Calculated properties

Q: What does HSE06 give for chlorine at a substitutional site (Cl_Si) in c-Si (total magnetization (μB): 0 for q = +1, 1 for q = 0) (remark: the spin is unsure; may be a broken-symmetry spin state)?
A: The mass-weighted displacement ΔQ between the charge states (+1/0) is 2.90 amu^½ Å and the largest displacement of an atom between the charge states (+1/0) is 0.40 Å.

Task: estimate the r2SCAN result for cobalt at an interstitial site (Co_i) in wurtzite GaN (space group P63mc, No. 186) (total magnetization (μB): 3 for q = +2, 2 for q = +1).
Answer: mass-weighted displacement ΔQ between the charge states (+2/+1) 1.49 amu^½ Å and largest displacement of an atom between the charge states (+2/+1) 0.07 Å

Task: estimate the DD-r2SCAN result for a vacancy–fluorine defect pair (Vac_Si–F_C) in 4H-SiC (space group P63mc, No. 186) (Si at the h site, C at the k site, total moment 1 μB for q = -2 and 0 μB for q = -3, metastable geometry for q = -3).
Answer: mass-weighted displacement ΔQ between the charge states (-2/-3) 0.95 amu^½ Å and largest displacement of an atom between the charge states (-2/-3) 0.10 Å

Q: What does DD-r2SCAN give for a phosphorus-for-silicon substitution (P_Si) in alpha-quartz SiO2 (total magnetization (μB): 0 for q = +1, 1 for q = 0) (remark: one charge is never the lowest (negative U))?
A: The mass-weighted displacement ΔQ between the charge states (+1/0) is 4.87 amu^½ Å and the largest displacement of an atom between the charge states (+1/0) is 0.55 Å.

Q: What does HISS give for iridium at an interstitial site (Ir_i) in beta-Si3N4 (total magnetization (μB): 1 for q = +2, 2 for q = +1)?
A: The mass-weighted displacement ΔQ between the charge states (+2/+1) is 1.86 amu^½ Å and the largest displacement of an atom between the charge states (+2/+1) is 0.20 Å.

Task: estimate the HSE06 result for a carbon-for-oxygen substitution (C_O) in monoclinic HfO2 (on O bonded to 3 Hf at 2.08 Å on average, magnetization 1 μB per cell at charge +5 and 0 μB per cell at charge +4) (remark: it has rearranged away from the named sites; one charge is never the lowest (negative U)).
Answer: mass-weighted displacement ΔQ between the charge states (+5/+4) 12.10 amu^½ Å and largest displacement of an atom between the charge states (+5/+4) 2.40 Å

Q: What does r2SCAN give for a nitrogen-for-oxygen substitution (N_O) in InGaZnO4 (space group P2/m, No. 10) (cations ordered, O site, first shell of 2 Ga + 2 Zn with mean distance 1.99 Å, m_tot = 1 μB at q = +2 and 2 μB at q = +1, metastable (not lowest-energy) state at q = +1) (remark: one charge is never the lowest (negative U); a lower electronic state was found; one charge would lose its carrier to a band)?
A: The mass-weighted displacement ΔQ between the charge states (+2/+1) is 3.30 amu^½ Å and the largest displacement of an atom between the charge states (+2/+1) is 0.21 Å.

Q: What does HISS give for a tungsten-for-zirconium substitution (W_Zr) in monoclinic ZrO2 (space group P21/c, No. 14) (total magnetization (μB): 1 for q = +1, 2 for q = 0)?
A: The mass-weighted displacement ΔQ between the charge states (+1/0) is 1.58 amu^½ Å and the largest displacement of an atom between the charge states (+1/0) is 0.11 Å.

Task: estimate the HSE06 result for a phosphorus-for-oxygen substitution (P_O) in sapphire (Al2O3) (total spin moment of 0 μB in the +3 charge state and 1 μB in the +2 charge state, with a metastable structure in the +3 charge state) (remark: it has rearranged away from the named sites; one charge is never the lowest (negative U)).
Answer: mass-weighted displacement ΔQ between the charge states (+3/+2) 3.48 amu^½ Å and largest displacement of an atom between the charge states (+3/+2) 0.46 Å

Q: What does HSE06 give for a nitrogen vacancy defect (Vac_N) in sinoite (Si2N2O) (total magnetization (μB): 0 for q = -1, 1 for q = -2)?
A: The mass-weighted displacement ΔQ between the charge states (-1/-2) is 1.55 amu^½ Å and the largest displacement of an atom between the charge states (-1/-2) is 0.12 Å.

Q: What does DD-r2SCAN give for C on O's site in beta-Ga2O3 (space group C2/m) (on the O site with 3 Ga neighbours at a mean 1.91 Å, net spin 1 μB at charge +3 and 0 μB at charge +2, in a metastable form at charge +3) (remark: it has rearranged away from the named sites; one charge is never the lowest (negative U))?
A: The mass-weighted displacement ΔQ between the charge states (+3/+2) is 2.94 amu^½ Å and the largest displacement of an atom between the charge states (+3/+2) is 0.18 Å.